With HSE06 hybrid DFT, we obtain for YAuSi (P63/mmc) an enthalpy of formation of -0.9 eV atom⁻¹.

With DFT (PBEsol), we obtain for BeCd5Te6 (P3m1, no. 156) ((11-20) biaxial strain, ε_∥ = +2.4%, ε_⊥ = 0) a CBM effective mass of 0.07 m₀.